Calculated properties

According to PBEsol on HSE06 geometries, vanadium substituting for Ti in anatase titanium dioxide (I41/amd) (charge 0, spin 1/2, about Cs symmetry, nucleus: Ti with 6 O at 1.90 to 1.99 Å, 3.77 Å from the atom with the most spin, mean of 2 alike) (remark: hardly checked against measurements for such a metal) has an isotropic ⁴⁷Ti hyperfine coupling a of 0.37 MHz and an axial ⁴⁷Ti hyperfine coupling b (A∥ = a + 2b) of -0.38 MHz.